Calculated properties

Compound & System & Functional & Co-C distance in the transition state (breaking bond) [Å] & Magnitude of the transition state's imaginary frequency (rigid slab) [cm-1] & Net Bader charge on the adsorbate in the transition state [e] & Zero-point correction to the forward barrier [eV] \\
\hline
the reaction Co(Cp)* → Co* + (Cp)* on Si-terminated CoSi2(111) & - & rev-vdW-DF2 & 2.69 & 23 & -0.60 & -0.07 \\
Co(CO)(NO)* → Co(NO)* + CO* on Co(0001) & - & rev-vdW-DF2 & 2.60 & 39 & -0.93 & -0.02 \\
reaction Co(tmeda)(CH3)Cl* → Co(tmeda)Cl* + CH3* on Al/Co-terminated CoAl(110) & tmeda: tetramethylethylenediamine & rev-vdW-DF2 & 2.05 & 243 & -1.04 & -0.02 \\
*Co(CH$_2$CHCH) → *Co + *CH$_2$CHCH on CoSi(100), Co/Si-terminated & - & rev-vdW-DF2 & 2.48 & 64 & -1.02 & -0.07 \\